With DFT (PBEsol), we obtain for a (001)-oriented B19 IrW surface (14.4 Å film) a work function of 5.23 eV.
With DFT-LDA, we obtain for a (110)-oriented CsCl-type AlOs surface (8.5 Å film) a density of states within about 0.2 eV of the Fermi level of 0.880 states/eV per atom.
With DFT (r2SCAN), we obtain for the (11-20) surface of BeHgZn2S4 (R3m) (7.5 Å film) an ionization potential of 6.22 eV.
With DFT (r2SCAN), we obtain for a (11-20)-oriented Ge2Si7C surface (R3m, no. 160) (5.6 Å film) a surface energy of 1.15 J/m².